Simulation summary

cassiterite (tin(IV) oxide), platinum at the tin position, charge +1, spin 1/2, about D2h symmetry by DD-PBE0 on HSE06 geometries → spin population summed over all O atoms 0.56 electrons, spin population summed over all Pt atoms 0.45 electrons, spin population summed over all Sn atoms -0.01 electrons